hexagonal ordered Cd₀.₅Zn₀.₅S₀.₅Se₀.₅ (P6₃mc) (-2% biaxial strain in the (10-10) plane) was studied in DFT-r2SCAN, where its energy relative to the unstrained cell equals 6.216 meV/atom and its mean in-plane stress, positive in tension equals -1.952 GPa. monoclinic WAlO₄ (C2/m) (+3% biaxial strain in the (100) plane, other dimensions held) was studied in DFT-r2SCAN, where its energy relative to the unstrained cell equals 31.66 meV/atom and its mean in-plane stress, positive in tension equals 16.46 GPa. hexagonal WSi2 (P6222) (-1% uniaxial strain along [0001]) was studied in DFT (LDA), where its energy relative to the unstrained cell equals 1.601 meV/atom and its uniaxial stress, positive in tension equals -3.732 GPa. Within MACE-MPA-0+D3(BJ) (machine-learned potential), orthorhombic SrCuInS₃ (Cmcm) (-1.5% uniaxial strain along [001], other dimensions held) is found to have an energy relative to the unstrained cell of 1.490 meV/atom and a uniaxial stress, positive in tension of -1.621 GPa. monoclinic Ag₃Au₃In₂ (C2) (+3% biaxial strain in the (001) plane, other dimensions held) was studied in MACE-MPA-0 (machine-learned potential), where its energy relative to the unstrained cell equals 17.63 meV/atom and its mean in-plane stress, positive in tension equals 4.517 GPa. triclinic CuV₂O₆ (P1̄) (-2.4% biaxial strain in the (001) plane, other dimensions held) was studied in PET-OMat-S (machine-learned potential), where its energy relative to the unstrained cell equals 6.216 meV/atom and its mean in-plane stress, positive in tension equals -3.141 GPa. Within DFT-PBEsol, monoclinic AgGaSe₂O₈ (C2/m) (+3.6% uniaxial strain along [001], other dimensions held) is found to have an energy relative to the unstrained cell of 2.298 meV/atom and a uniaxial stress, positive in tension of 1.852 GPa. Within PET-OMAD-S (machine-learned potential), Sn2Ge5Te7 (R-3m) (+2% uniaxial strain along [0001], other dimensions held) is found to have an energy relative to the unstrained cell of 2.431 meV/atom and a uniaxial stress, positive in tension of 1.417 GPa.